GGA-PBEsol predicts that a (010) slab of LaYO3 (P21/m) (d_slab = 5.6 Å) has a mean distance to the nearest neighbour of 2.191 Å, a distance between the film's outermost nuclei of 4.161 Å and a shortest distance between two atoms of 2.128 Å.
GGA-PBE gives a (100) slab of Pb5Se4Te (C2/m) (d_slab = 18.9 Å) an ionization energy of 4.38 eV.